1. AlHCl2/Al3Ti(110) (Al-terminated): detailed balance with unit sticking on optB88-vdW//rev-vdW-DF2 (remark: the same calculation in rev-vdW-DF2 missed its lab check on binding energies) log10(kd/s⁻¹) for desorption at 200 °C -2.5, log10(kd/s⁻¹) for desorption at 300 °C 0.9, log10(kd/s⁻¹) for desorption at 400 °C 3.2